DD-PBE0 on HSE06 geometries gives a substitutional Zn dopant paired with a substitutional Ge dopant (Zn_Si–Ge_Si) in Si (silicon) (charge 0, spin 1, about Cs symmetry, nucleus: Si with 4 Si at 2.36 to 2.37 Å, 7.73 Å from the atom with the most spin, mean of 2 alike) (remark: the ground state is unsure) a Voronoi atomic spin population ρ of 0.031 electrons.

HSE gives a H interstitial paired with a N vacancy defect (H_i–Vac_N) in sinoite (disilicon dinitride oxide) (charge -1, spin 1/2, about C1 symmetry, nucleus: Si with 1 H at 1.54 Å, 1 O at 1.66 Å and 2 N at 1.78 to 1.81 Å, with the most spin) (remark: this charge is never the stable one) a Voronoi atomic spin population ρ of 0.249 electrons, a s-projected spin magnetization within the atom's PAW sphere of 0.036 electrons, a site-projected net spin of p character (PAW sphere) of 0.060 electrons and an integrated d spin density inside the atomic PAW sphere of 0.025 electrons.

PBEsol on HSE06 geometries gives an O vacancy defect paired with F incorporated on the O sublattice (Vac_O–F_O) in monoclinic hafnia (charge 0, spin 1/2, on the O site with 4 Hf at a mean 2.20 Å and the O site with 3 Hf at a mean 2.08 Å, about C1 symmetry, nucleus: Hf with 5 O at 2.09 to 2.22 Å and 1 F at 2.21 Å, with the most spin) a Voronoi atomic spin population ρ of 0.290 electrons.

HSE gives an O interstitial paired with F incorporated on the C sublattice (O_i–F_C) in 4H-silicon carbide (4H polytype, charge 0, spin 1/2, on the quasi-cubic site of C, about Cs symmetry, nucleus: Si with 1 F at 1.77 Å and 3 C at 1.84 to 1.85 Å, with the most spin, mean of 2 alike) (remark: probably depends on the cell's size) a Voronoi atomic spin population ρ of 0.142 electrons, a s-projected spin magnetization within the atom's PAW sphere of 0.006 electrons, a site-projected net spin of p character (PAW sphere) of 0.059 electrons and an integrated d spin density inside the atomic PAW sphere of 0.004 electrons.

r²SCAN on HSE06 geometries gives P incorporated on the Si sublattice paired with C incorporated on the N sublattice (P_Si–C_N) in β-silicon nitride (charge -1, spin 1/2, on the N site with 3 Si at a mean 1.74 Å, about Cs symmetry, nucleus: C with 1 P at 1.71 Å and 2 Si at 1.78 Å, part of the defect, 1.71 Å from the atom with the most spin) (remark: this charge is never the stable one) a Voronoi atomic spin population ρ of 0.017 electrons.

r²SCAN on HSE06 geometries gives an O vacancy defect paired with Hf incorporated on the Si sublattice (Vac_O–Hf_Si) in alpha-quartz silicon dioxide (charge +1, spin 1/2, about C1 symmetry, nucleus: Hf with 3 O at 1.88 Å, part of the defect, 3.02 Å from the atom with the most spin) (remark: this charge is never the stable one) a Voronoi atomic spin population ρ of 0.284 electrons.

DD-PBE0 on HSE06 geometries predicts that a F interstitial (F_i) in zinc-blende SiGe (an ordered alloy, charge 0, spin 1/2, about Cs symmetry, nucleus: Ge with 1 F at 2.20 Å and 3 Si at 2.36 Å, with the most spin) (remark: this charge is never the stable one) has a Voronoi atomic spin population ρ of 0.268 electrons.